Simulation summary

rev-vdW-DF2 predicts that adsorbed cyclo[CH(SiCl₃)CHCHCHCH] on the Si-terminated tetragonal MoSi₂(112) surface has a shortest C–Si bond length between adsorbate and surface of 2.00 Å, a d_max(Cl-Si) within the adsorbate of 2.06 Å, an adsorbate Si–C bond length of 1.86 Å and a maximum C-C bond length within the adsorbate of 1.56 Å.